compound & space group & theory & DOS near E$_F$ (about ±0.4 eV) [states/eV per atom] \\
\hline
WTi3Se5TeS2 & P3m1 & LDA & 0.449 \\